Computed values

crystal & symmetry & case & functional & density of electronic states g(E) within roughly 0.4 eV on either side of the Fermi level [states/eV per atom] \\
\hline
Zr$_6$RuBi$_2$ & P31m & Ti atom occupying a Zr lattice site (13-fold site), 1 of 18 replaced & DFT (PBEsol) & 0.939 \\